DFT results

We ran DFT (r2SCAN) on trigonal KLaAl2Si2 (P-3m1) and found that its atomic volume is 25.7 Å^3/atom. We ran r2SCAN+U on orthorhombic ferric arsenate (Cmmm) and found that its theoretical VBM–CBM gap is 1.02 eV. When NaPS3 (C2221) is calculated with G₀W₀@r2SCAN, the G0W0-corrected r2SCAN minimum direct band gap is 4.77 eV and the G₀W₀/r²SCAN gap difference Eg(direct) − Eg(fundamental) is 0.24 eV. When monoclinic Na3MgVO5 (C2/m) is calculated with hybrid DFT (HSE06), the theoretical VBM–CBM gap is 3.40 eV.